Within RPBE//rev-vdW-DF2, dissociation of adsorbed cyclo[CH(O)CH2CH2CHCHCH2CH2CH] into cyclo[CCH2CH2CH(O)CHCH2CH2CH]* and H* on Rh(211) is found to have an activation barrier from the adsorbed reactant of 0.44 eV.

Be,O-codoped wurtzite Al0.67Sc0.33N with 4.17% of the cation sites occupied by Be and 4.17% of the anion sites by O (fully relaxed, one Al30Sc16Be2N46O2 SQS, uniform switching through the layered hexagonal (P6_3/mmc) structure) was studied in r²SCAN+rVV10, where its volume per cation site (at the transition state) equals 21.80 Å³, its c/a ratio (at the transition state) equals 1.274 and its calculated band gap (at the transition state) equals 2.04 eV.